wurtzite Al0.75Sc0.25N with Mg on 4.17% of the cation sites and Zr on 4.17% of the cation sites, stress-free, one quasi-random Al32Sc12Zr2Mg2N48 cell, uniform polarization reversal through the layered hexagonal structure / HSE06 on r2SCAN+rVV10 geometries / calculated band gap (at the transition state): 2.98 eV
hydroxylated α-cristobalite SiO2(101) (single silanols, 4.9 OH/nm²), band of the O-H stretch of hydrogen-bonded OH bonded to Si (one mode per cell) at the reacting site before the step O-Hf(C5H5)2Cl* + H2O → O-Hf(C5H5)2(OH)* + HCl (earlier: HfCp2Cl2 binds at O-H and loses Cl as HCl), in-plane cell area of 1.6 nm² / DFT (PBEsol) (remark: such values missed their lab check in r2SCAN+rVV10) / harmonic wavenumber: 3367 cm-1
hydroxylated anatase TiO2(001) slab with 4.7 terminally bound OH per nm² of surface, C atom (in C12H21O2Ti; bonded to 3 H and O; one of 2 alike) of the adsorbed product of the step O-H* + Ti(C5Me5)(OMe)3 → O-Ti(C5Me5)(OMe)2* + MeOH, areal coverage of 0.78 per square nanometer / r2SCAN ΔSCF on r2SCAN+rVV10 geometries (remark: its lab check passed, but had no case like this; the real surface's full reconstruction is left out; the product may have lower forms) / core-level C 1s binding energy (from the vacuum level of the adsorbate-free surface, calibrated to one measured line): 291.45 eV
an O vacancy near the interface of orthorhombic HfO2(100) on amorphous SiO2, 1.8 Å into the orthorhombic HfO2 from interface 1, total charge 0, reaction: the O vacancy + H2 → 2 H on its cations / r2SCAN + harmonic transition-state theory (remark: one path at one site in one model; an end point may not be fully relaxed; more than one step, with one saddle converged; only H's modes are counted; no tunnelling; not checked against measurements) / kinetic isotope effect on the forward rate, hydrogen over deuterium (at 125 °C): 2.3 / kinetic isotope effect on the forward rate, hydrogen over deuterium (at 400 °C): 2.2
hydroxylated α-Al2O3(1-102), with 4.1 terminal OH and 4.1 bridging OH per nm², after replacing 8.2 OH per nm² by Cl, removal of one surface atom as AlCl3(g), 1.22 nm² cell / rev-vdW-DF2//r2SCAN+rVV10 (remark: not checked against measurements; a rebuilt layer, which a real surface needn't reach; an upper bound; the starting surface has a lower form) / removal energy (at the easiest site found, with any ligands taken from the surface): 3.46 eV
dissociation of adsorbed Si3H8 into adsorbed SiH3SiHSiH3 and H on O-covered, Si-terminated tetragonal WSi2(112) (12.9 O nm⁻²), in-plane cell area 1.24 nm² / harmonic transition-state theory on optB88-vdW//rev-vdW-DF2 (remark: the same calculation in rev-vdW-DF2 missed its lab check on clean surfaces' barriers; the surface itself rearranges; may include a further rebuilding of the surface) / log10 of the backward rate constant in s⁻¹ (300 °C, per site at unit coverages): -0.8 / log10 of the reaction probability per collision from the gas (300 °C, if the layer doesn't block it): -9.1
hydroxylated monoclinic HfO2(001), with 7.6 bridging OH per nm², C atom (bonded to 3 H and C; 2.5 Å above the adsorbate-free surface's top heavy atom) of intact adsorbed acetylacetone (enol), coverage 0.95 per nm² / r2SCAN ΔSCF on r2SCAN+rVV10 geometries (remark: its lab check passed, but had no case like this; at best metastable, as a reacted form is lower) / core-level C 1s binding energy (from the vacuum level of the adsorbate-free surface, calibrated to one measured line): 290.11 eV
Si3H8* → SiH3SiH2SiH2* + H* on Br-precovered, Si-terminated TaSi2(10-12) (7.9 Br/nm²), in-plane cell area 1.53 nm² / RPBE//rev-vdW-DF2 (remark: not checked against measurements; the surface itself rearranges; an adsorbed state may be short-lived; it may split as it lands; the layer rearranges into a higher form than its reference, and a lower one may exist; the layer has a lower arrangement that the search missed; may include a further rebuilding of the surface) / reaction energy (each species adsorbed separately): 0.82 eV